Calculated properties

PET-OMat-S (machine-learned potential) gives Be2Ge2P3As in C2 a lowest q = 0 optical phonon frequency ν_opt (minus sign if imaginary) of 122.3 1/cm.